Q: What does OFR2 give for a substitutional silicon impurity at the antimony site (Si_Sb) (site 2 of 2) in ordered Ga0.5Al0.5As0.75Sb0.25 [#8] (1 in 6) (remark: doubtful: it includes the strain energy of another functional's geometry)?
A: The energy of substitution is 0.47 eV.